Calculated properties

When the (110) surface of La2AuGe (Fm-3m) (7.9 Å film) is calculated with HISS+SOC, the computed band gap is 0.00 eV.